The neutral tantalum vacancy (V_Ta) in KLi6TaO6 (R-3m) (56-atom cell, chemical potentials of the pure elements) was studied in r²SCAN+D3(BJ), where its formation energy equals 18.60 eV.